First-principles data

## monoclinic Ca$_{2}$MgPt$_{2}$ (space group C2/c)
r²SCAN results
permittivity at 633 nm (ε1): -3.1
permittivity at 633 nm (ε2): 15

## C9H10BF4NO2 (space group P-1)
r²SCAN+rVV10 results
electrons per atom (filled shells, O 2p): 4.7
band centre from the valence band top (filled shells, O 2p): -4.03 eV
electrons per atom (filled shells, N 2p): 3.9
band centre from the valence band top (filled shells, N 2p): -7.92 eV
electrons per atom (filled shells, F 2p): 5.6
band centre from the valence band top (filled shells, F 2p): -4.64 eV

## orthorhombic Bi$_{2}$IrSc$_{5}$ (space group Pnma)
r²SCAN results
field gradient Vzz (Bi): -11.8 ×10²¹ V/m²
field gradient's asymmetry (Bi): 0.92
quadrupole coupling size (Bi): 120 MHz
highest NQR line (Bi): 18.6 MHz

## monoclinic C$_{8}$H$_{4}$ClN$_{2}$OTl (space group P2$_{1}$/c)
r²SCAN+rVV10 shifted to the HSE06 gap results
refractive index at 589 nm (at 16° from a): 1.80
refractive index at 589 nm (at 22° from c): 2.13
refractive index at 589 nm (along b): 2.14